First-principles data

## AlCuSc2 (space group No. 38)
PET-OMAD-S (machine-learned potential) results
atomic volume: 19 Å³/atom